Computed values

| Formula | Space group | Functional | Result |
|---|---|---|---|
| KCu2Cl4 | Fddd | r²SCAN+rVV10 | calculated energy gap Eg in the insulating spin channel 3.40 eV |
| ZrNi15Ge4 | P4/mmm | r2SCAN meta-GGA | V/N 11.4 Å3/atom |
| CsLiPdF6 (cesium lithium palladium fluoride) | P312 | r2SCAN meta-GGA | in-plane electron effective mass m*ab 12 m_0; effective electron mass in the c direction 25 m_0 |
| La2Pd4AgSb3 (lanthanum palladium silver antimonide) | P-4m2 | r2SCAN meta-GGA | closest Pd–Sb contact distance 2.57 angstrom; closest Pd–Ag contact distance 2.66 angstrom; closest La–Pd contact distance 3.45 angstrom |
| F19MgO5V6 | P1 | r²SCAN+U+rVV10 | closest V–O contact distance 1.60 angstrom; closest V–F contact distance 1.71 angstrom; closest Mg–F contact distance 1.95 angstrom |
| Sr2ZnReO6 (strontium zinc rhenium oxide) | I4/m | r2SCAN meta-GGA | solar absorptivity of the opaque material 83 %; T_vis of a 10 nm film 92 %; interband ε2 averaged over 800–2500 nm 0.88 |
| La-Pd-Au-Al compound LaPdAuAl2 | P4/nmm | r2SCAN meta-GGA | intraband plasma frequency 4.68 eV; rms band velocity at the Fermi level 4.98 ×10⁵ m/s; ρ·λ 11.8 ×10⁻¹⁶ Ω m²; min. plasma freq. 3.60 eV; largest intraband plasma frequency 5.13 eV; ρ0λ along the best axis 9.57 ×10⁻¹⁶ Ω m² |
| HLiSe | Ama2 | r2SCAN meta-GGA | splitting of the top two valence bands 0.59 eV |